Calculated properties

## trigonal Li2Mn(OH)6 [P31c]
r2SCAN+rVV10 results
density: 2.71 g cm⁻³
E_compound − E_competing phases: 60 meV atom⁻¹
E_coh: 4.02 eV atom⁻¹

## monoclinic Cs2Cr3S4 [Cm]
r2SCAN+rVV10 results
highest magnetic moment on any atom: 3.16 Bohr magnetons
saturation magnetisation μ_0M_s: 0.00 T
energy by which FM order is favored over the best competing order: -191 meV per magnetic atom

## Cs2AgMoCl6 [Fm-3m]
r2SCAN+rVV10 results
atomic volume: 27 Å^3/atom

## gamma-silver sulfide iodide
r2SCAN+D4 results
heat of formation: -0.2 eV atom⁻¹

## NaCaGaN2 [P2/m]
HSE06 hybrid DFT results
calculated energy gap: 1.6 eV

## orthorhombic palladium tetrafluoride [Fdd2]
r2SCAN+rVV10 results
incompressibility: 47 GPa

## trigonal Ra2MnCl6 [P-3m1]
r2SCAN+U results
density: 4.96 g cm⁻³

## tetragonal CHP [I4mm]
r2SCAN+D4 results
atomic volume: 20 Å^3/atom

## monoclinic NaBiSeS [Cc]
HSE06+D3 results
calculated E_g^dir: 1.27 eV
density: 5.98 g cm⁻³

## rhombohedral Ba8Mn2As2O7 [R-3m]
r2SCAN meta-GGA results
heat of formation: -2.2 eV atom⁻¹

## hexagonal BaCo2Al9 [P6/mmm]
r2SCAN meta-GGA results
atomic volume: 18 Å^3/atom

## monoclinic CuNbW2S6 [C2]
DFT (PBE) results
atomic volume: 20 Å^3/atom